Calculated properties

Crystal & Case & Method & Remark & 0 K thermochemical threshold energy [eV] \\
\hline
gas-phase electron-impact dissociative ionization e + SiF$_2$BrI → SiF$_2$Br⁺ + I + 2e & - & ωB97M-V//ωB97X-D3(BJ) & not checked against measurements & 11.53 \\
the gas-phase ion-pair formation e⁻ + Hf(NCO) → Hf⁺ + NCO⁻ + e⁻ & - & PBE0-D3(BJ)//ωB97X-D3(BJ) & not checked against measurements; an atom's spin-orbit lowering may be too small & 8.40 \\
gas-phase dissociative electron attachment e⁻ + EtNH2 → C2H5⁻ + NH2 & parent molecule: ethylamine & B2GP-PLYP-D3(BJ)//ωB97X-D3(BJ) & not checked against measurements & 3.82 \\
the gas-phase dissociative ionization e⁻ + La(iPrCp)3 → La(iPrCp)2 + iPrCp⁺ (rearranged) + 2 e⁻ & - & B2GP-PLYP-D3(BJ)//ωB97X-D3(BJ) & not checked against measurements & 11.57 \\
gas-phase dissociative ionization e⁻ + B(vinyl)Cl2 → BCl2 + C2H3⁺ + 2 e⁻ & - & r2SCAN-D4//ωB97X-D3(BJ) & not checked against measurements & 13.37 \\
the gas-phase dissociative ionization e⁻ + Sb(vinyl)Cl2 → Sb(vinyl)Cl + Cl⁺ + 2 e⁻ & - & CCSD(T)//ωB97X-D3(BJ) & not checked against measurements & 16.25 \\
gas-phase dissociative ionization e⁻ + Hf(SiMe3)Cl3 → Hf(SiMe3)Cl2 + Cl⁺ + 2 e⁻ & - & r2SCAN-D4//ωB97X-D3(BJ) & not checked against measurements & 18.59 \\
gas-phase electron-impact dissociative ionization e + CFBr$_2$I → CFBrI⁺ + Br + 2e & - & PBE0-D3(BJ)//ωB97X-D3(BJ) & - & 10.25 \\
the gas-phase dissociative ionization e⁻ + Ru(CO)2(PMe3) → Ru(CO)2 + PMe3⁺ + 2 e⁻ & - & ωB97M-V//ωB97X-D3(BJ) & not checked against measurements & 9.62 \\
the gas-phase ion-pair formation e⁻ + CH2CHO → CH2=C=O⁺ + H⁻ + e⁻ & parent molecule: vinoxy radical & r2SCAN-D4//ωB97X-D3(BJ) & not checked against measurements & 10.36 \\
gas-phase electron-impact dissociative ionization e + IF$_4$ → IF$_3$⁺ + F + 2e & - & r2SCAN-D4//ωB97X-D3(BJ) & not checked against measurements & 13.09 \\
gas-phase electron-impact dissociative ionization e + BiH$_2$ → BiH⁺ + H + 2e & - & ωB97M-V//ωB97X-D3(BJ) & not checked against measurements & 10.18 \\